Calculated properties

formula  space group  system  measured  method  result
SrPtSb2  Cmcm  -  -  r2SCAN+rVV10  net magnetic moment 0.00 μB per atom
ordered Hf0.4Zr0.2Ti0.4N  I4/mmm, no. 139  -  -  r²SCAN  density 9.28 g/cm³; energy above competing phases 69 meV/atom; cohesive energy 7.05 eV/atom; states at Fermi level 0.39 per eV per atom
LuTaP2  P63/mmc  (10-14) surface  -  r²SCAN  work function 3.87 eV
Ca6FeN5 (10-17)  R3c, no. 161  -  -  r²SCAN  surface energy 0.92 J/m²
SrRhGa4Si2  P4/mmm, no. 123  -  -  r²SCAN  net magnetic moment 0.00 μB per atom
NiTeS  Pnma, no. 62  -  -  r²SCAN  shear modulus 47 GPa; Young's modulus 118 GPa
Tl2Zn3Te4  P-3m1  -  -  r²SCAN  bulk modulus 31 GPa
LiCuO2  C2/m, no. 12  temperature: 300  -  Boltzmann equation in r2SCAN+U  mean lattice thermal conductivity at 300 K by the Boltzmann equation in r2SCAN+U 15.54 W/(m K); lattice thermal conductivity in r2SCAN+U at 300 K in the worst direction 5.80 W/(m K); ratio of the lattice thermal conductivity in r2SCAN+U at 300 K in the best direction to that in the worst 5.7; mean width of the phonons, as a share of their frequency, in r2SCAN+U at 300 K 3.5 %; share of the lattice thermal conductivity that is tunnelling between modes at 300 K by the Boltzmann equation in r2SCAN+U 2.02 %
Pt2Au  P63/mmc  -  -  r²SCAN  volume 16.0 Å³ per atom
Fe7TaO12  P1  gap: HSE06  -  r2SCAN with the gap of HSE06, with independent particles  thickness for an optical density of 3 at 193 nm 83 nm; film's refractive index n at 193 nm 2.05; film's extinction coefficient k at 193 nm 1.26
ordered Zr0.75Ti0.25N (01-11)  P-3m1, no. 164  -  -  r²SCAN  work function 3.26 eV
TaW2ReS8  Pmmn, no. 59  -  -  r2SCAN+rVV10  bulk modulus 59 GPa
WB6O12  R-3, no. 148  temperature: 300  -  Boltzmann equation in r2SCAN  mean lattice thermal conductivity at 300 K by the Boltzmann equation in r2SCAN 2.44 W/(m K); lattice thermal conductivity in r2SCAN at 300 K in the worst direction 2.12 W/(m K); ratio of the lattice thermal conductivity in r2SCAN at 300 K in the best direction to that in the worst 1.5; mean width of the phonons, as a share of their frequency, in r2SCAN at 300 K 3.2 %; share of the lattice thermal conductivity that is tunnelling between modes at 300 K by the Boltzmann equation in r2SCAN 14.33 %
LiMoO2  R-3m, no. 166  temperature: 300  -  Boltzmann equation in PET-OMat, on a structure that the potential relaxed and DFT didn't  mean width of the phonons, as a share of their frequency, at 300 K by the Boltzmann equation in a learned potential 12.36 %
Mg4SiN4  P2_1/m, no. 11  -  -  r²SCAN  formation energy -0.97 eV per atom
KZr5N6  R-3m, no. 166  -  -  r²SCAN  shear modulus 112 GPa; Young's modulus 279 GPa
Mg3B4O  R-3m, no. 166  -  -  r²SCAN  formation energy -0.83 eV per atom
CdSe  Pm-3n, no. 223  temperature: 300  CdSe (hexagonal, point group 6mm, P63mc): thermal conductivity 6.9 W/(m K) (single crystal, along c, 293 K)  r²SCAN  lattice thermal conductivity along c at 300 K by the Boltzmann equation in r2SCAN 1.71 W/(m K)
Ga2Al5  P-3m1, no. 164  -  -  r²SCAN  shear modulus 35.6 GPa; Young's modulus 93.5 GPa
chalcopyrite MgSiP2  -  temperature: 300  -  r2SCAN+rVV10  lattice thermal conductivity in its best direction at 300 K by the Boltzmann equation in r2SCAN 25.90 W/(m K); mean lattice thermal conductivity with one isotope of each element at 300 K by the Boltzmann equation in r2SCAN 26.12 W/(m K); share of the heat-carrying phonons' scattering that is by four-phonon collisions at 300 K by the Boltzmann equation in r2SCAN 6.9 %; free path beyond which half of the heat is carried at 300 K by the Boltzmann equation in r2SCAN 183.5 nm; lattice thermal conductivity along a at 300 K by the Boltzmann equation in r2SCAN 25.90 W/(m K); lattice thermal conductivity along b at 300 K by the Boltzmann equation in r2SCAN 25.90 W/(m K)
TiTc2Si  Fm-3m, no. 225  spin-orbit: if heavy  -  anisotropic Eliashberg theory in r2SCAN  superconducting temperature by anisotropic Eliashberg theory in r2SCAN, with any correction for spin-orbit coupling 5.6 K
Sm7Mo7O30  R-3, no. 148  -  -  r2SCAN+U  formation energy -2.81 eV per atom
PtIrTe2  R3m  -  -  r2SCAN+D4  density 11.66 g/cm³; energy above competing phases 189 meV/atom; states at Fermi level 0.54 per eV per atom
4H-ZnS  P6_3mc, no. 186  -  -  a fit to the RPA's screening (on r2SCAN's bands)  inverse range of the screening 1.28 Å⁻¹
ScHO  P2_1/c, no. 14  -  -  r2SCAN+rVV10  formation energy -2.40 eV per atom
ordered K0.5Na0.5SnCl3  R3, no. 146  -  -  r2SCAN+rVV10  formation energy -1.59 eV per atom
AlSbO4  Cmmm  -  -  r2SCAN, Reuss's bound at 300 K  Reuss bulk modulus at 300 K by r2SCAN 210.7 GPa
CaIrO3  Cmcm  (130) surface  -  r²SCAN  surface energy 1.37 J/m²
Ti3W2ReSi12  C222, no. 21  gap: HSE06, wavelength: 365, period: 100, width: 30, height: 135  -  r2SCAN, with independent particles  film's refractive index n at 365 nm 4.02; film's extinction coefficient k at 365 nm 2.45
TiTaBi2  P4mm, no. 99  -  -  phonons alone in r2SCAN, at 300 K  mean free path of electrons at 300 K in r2SCAN 16.4 nm
Ba3LaTi4O12  Im-3m, no. 229  -  -  r2SCAN+U  density 6.15 g/cm³; energy above competing phases 0 meV/atom; states at Fermi level 0.15 per eV per atom
Hf2Mo2C3  C2/m, no. 12  -  -  r²SCAN  shear modulus 129 GPa; Young's modulus 325 GPa